Simulation summary

With Boltzmann equation in r2SCAN, we obtain for calcium azide (space group Fddd, no. 70) a wave-like tunneling fraction of the lattice thermal conductivity at 300 K from the Boltzmann transport equation with r2SCAN of 23.00 %, a κph anisotropy ratio (max/min, 300 K, r2SCAN-BTE) of 1.64, a smallest eigenvalue of the κL tensor at 300 K (r2SCAN-BTE) of 1.72 W/(m K), a mean relative phonon linewidth at 300 K (BTE, r2SCAN) of 4.70 %, a mean κ_lat at T = 300 K obtained by solving the phonon Boltzmann equation with r2SCAN force constants of 2.41 W/(m K) and a r²SCAN κl,avg at T = 300 K and grain size d = 50 nm of 2 W/(m K).